DFT results

Rb2N2F in C2/m was studied in PET-MAD-S 1.6 (machine-learned potential), where its highest phonon frequency at q = 0 for the cell used in the calculation equals 1944 cm-1. trigonal zinc cadmium telluride (ZnCd5Te6) in P31m, No. 157 was studied in PBEsol, where its highest phonon frequency at q = 0 for the cell used in the calculation equals 171.5 cm-1 and its alloy formation enthalpy from the P63mc parent compounds ZnTe and CdTe equals 2.809 meV per atom. Within MACE-MPA-0 (machine-learned potential), orthorhombic Sc-Cu-Ag-Ga compound Sc4CuAgGa6 in Fmm2, No. 42 is found to have a highest phonon frequency at q = 0 for the cell used in the calculation of 243.3 cm-1. orthorhombic Cs2KNaOI2 in Immm, No. 71 was studied in r2SCAN+D3(BJ), where its highest phonon frequency at q = 0 for the cell used in the calculation equals 275.0 cm-1. Within r2SCAN, monoclinic cesium strontium zinc sulfide (Cs2SrZn2S4) in C2/m, No. 12 is found to have a highest phonon frequency at q = 0 for the cell used in the calculation of 317.7 cm-1. Within PET-OMat-S+D3(BJ) (machine-learned potential), rhombohedral La2Se2S in R-3m, No. 166 is found to have a highest phonon frequency at q = 0 for the cell used in the calculation of 221.7 cm-1. Within rVV10, W3Te5S in Cm is found to have a highest phonon frequency at q = 0 for the cell used in the calculation of 339.9 cm-1 and an alloy formation enthalpy from the R3m parent compounds WS2 and WTe2 of 16.20 meV per atom. Within r2SCAN, tetragonal BaSiCl4F2 in I4/mmm, No. 139 is found to have a highest phonon frequency at q = 0 for the cell used in the calculation of 781.8 cm-1.